{"formula": "hexafluorobutadiene adsorbed on bare Si(100), with buckled dimers (p(2×2))", "case": "non-dissociative adsorption, θ = 0.85 nm⁻²", "xc": "r2SCAN+rVV10", "VL shift upon adsorption [eV]": 0.77}
{"formula": "C2H2 on the hydroxylated (-111) facet of monoclinic-phase HfO2 bearing both terminal (2.3 nm⁻²) and bridging (2.3 nm⁻²) OH", "case": "non-dissociative adsorption, θ = 0.76 nm⁻²", "xc": "r2SCAN+rVV10", "remark": "a bond of the surface opens", "VL shift upon adsorption [eV]": 0.03}